Simulation summary

rev-vdW-DF2 predicts that the dissociation of adsorbed CoCl into adsorbed Co and adsorbed Cl on Co/Si-terminated CoSi(100) has a breaking Co-Cl bond distance at the TS of 3.19 Å, a transition-state imaginary-mode wavenumber with immobile slab atoms, sign dropped of 98 cm-1, a total net Bader charge of the adsorbed species in the TS geometry of -0.73 e and a zero-point energy contribution to the forward activation barrier of -0.01 eV.

rev-vdW-DF2 predicts that the reaction CoCl2* + Si* → CoCl* + SiCl* on Co(0001) (remark: the saddle is only one stage's, and another may be higher; DFT didn't follow the whole path) has a breaking Co-Cl bond distance at the TS of 4.01 Å, a Cl-Si bond length in the transition state (forming bond) of 2.07 Å, a transition-state imaginary-mode wavenumber with immobile slab atoms, sign dropped of 61 cm-1, a total net Bader charge of the adsorbed species in the TS geometry of -0.04 e and a zero-point energy contribution to the forward activation barrier of -0.01 eV.

rev-vdW-DF2 predicts that the elementary step CoCl<sub>2</sub>* → CoCl* + Cl* at the Co/Si-terminated (110) surface of CoSi<sub>2</sub> (remark: it probably has a faster way to split) has a breaking Co-Cl bond distance at the TS of 2.44 Å, a transition-state imaginary-mode wavenumber with immobile slab atoms, sign dropped of 25 cm-1, a total net Bader charge of the adsorbed species in the TS geometry of -0.81 e and a zero-point energy contribution to the forward activation barrier of -0.04 eV.